When a near-interface O vacancy with incorporated H in the Al2O3/Ge(001) stack (depth 0.4 Å into a-Al2O3 above interface 1, the upper Ge(001) face) is calculated with HISS (remark: one site in one model; a metastable level in HSE06; includes a wider rearrangement of the stack; its rebonding leaves an atom further out short of a bond; the same calculation in HSE06 missed its lab check), the energy of the 0/-1 charge transition level above the valence-band maximum of germanium is 0.25 eV.
When near-interface O vacancy in GeO2/Ge(110) (0.3 Å from interface 1 in a-GeO2, coordinated by 2 Ge) is calculated with HISS (remark: one site in one model; one charge is only metastable; a charge may be bound only by the small cell; the same calculation in HSE06 missed its lab check), the energy of the 0/-2 charge transition level above the valence-band maximum of germanium is 1.39 eV.
When a Ge dangling bond (backed by two Ge and one O) with added SH near the interface of HfO2 on Ge(001) (0.3 Å into the Ge from interface 2, the lower (001) face of Ge against HfO2) is calculated with DFT-HSE06 (remark: one site in one model; a lower structure may be missing; the passivant also bonds to other atoms; a nearby site is lower; a lower state of another sort isn't counted; this method missed its lab check), the energy of the +2/0 charge transition level above the valence-band maximum of germanium is 0.12 eV.